Calculated properties

## polar orthorhombic (Pca21) HfO2 with Mg on 3.12% of the cation sites and W on 3.12% of the cation sites, σ = 0, Hf30MgWO64 SQS (one configuration), monodomain, direction 1 = longest axis, direction 3 = +P defined from the fluorite structure
HSE results
remark: not checked against measurements
elastic stiffness coefficient c11 (Voigt notation): 335 GPa
elastic stiffness coefficient c22 (Voigt notation): 406 GPa
elastic stiffness coefficient c33 (Voigt notation): 400 GPa
elastic stiffness coefficient c23 (Voigt notation): 126 GPa
elastic stiffness coefficient c13 (Voigt notation): 89 GPa
elastic stiffness coefficient c12 (Voigt notation): 126 GPa